CuGaSSe [No. 40] by PBE+D3(BJ) (remark: doubtful: it includes the strain energy of another functional's geometry) -> energy relative to the ordered I212121 structure 40.04 meV per atom
CuGaSTe [No. 39] by optB86b-vdW (remark: doubtful: it includes the strain energy of another functional's geometry) -> energy relative to the ordered I212121 structure 31.75 meV per atom
Cd2SSe [P-4m2], P-4m2 order with 67% unlike pairs by Stillinger-Weber (force field) -> energy relative to the ordered I212121 structure 0.891 meV per atom
BeCOSi [No. 25] by AM05 (remark: doubtful: it includes the strain energy of another functional's geometry) -> energy relative to the ordered I212121 structure 11.11 meV per atom
GeSSe [No. 5], C2 ordering by HSE06 (remark: doubtful: it includes the strain energy of another functional's geometry) -> energy relative to the ordered I212121 structure 0.531 meV per atom
AgGaSSe [No. 7], P1 configuration, 50% heteroatomic pairs by r2SCAN (remark: doubtful: it includes the strain energy of another functional's geometry) -> energy relative to the ordered I212121 structure 4.522 meV per atom
GeSi [No. 8] by LDA -> energy relative to the ordered I212121 structure 2.478 meV per atom
Ge₄Si₃Sn [No. 121] by GFN1-xTB (tight binding) -> energy relative to the ordered I212121 structure -6.852 meV per atom